DFT results

We ran r2SCAN with semicore states on a Ga atom (bonded to 5 O at 1.89 to 1.97 Å) in amorphous indium gallium oxide with an atomic In:Ga ratio of 1:2 (non-defective cell, melt-quench realization 3) (remark: such values missed their lab check; a learned potential made the glass) and found that its ⁷¹Ga quadrupolar coupling constant C_Q is -10.1 MHz.